Calculated properties

Within DFT-HSE06, a Co substitutional on Pb in PbO2 in Pnma (sublattice concentration 1/8) is found to have a substitution energy of 0.44 eV.
Bi substituting for Pb (site 2 of 5) in Pb5Sn2Se2Te5 in Cm (1 in 15) was studied in DFT-HSE06, where its substitution energy equals 1.18 eV.
A Co substitutional on Ni (12-fold site) in Ni5InP in P4/mmm (sublattice concentration 1/20) was studied in PET-OMat-S (machine-learned potential), where its substitution energy equals 0.66 eV.
Within rev-vdW-DF2, a Ca substitutional on Nb in 2H-NbS2 in P63/mmc (sublattice concentration 1/8) is found to have a substitution energy of 1.69 eV.